Simulation summary

compound	space group	functional	result
TiSnTe₂	R3̄m	r²SCAN+rVV10	g(EF) 0.58 per eV per atom
V₂Co₄Ni₃	C2/m	r2SCAN	magnetization M 0.6 μB/atom
BiCoSeO6	P-31c	r²SCAN+U	computed band-gap energy 2.2 eV
Tl₃InPu₂Te₆	C2/m	r²SCAN+rVV10	volume 35 Å³ per atom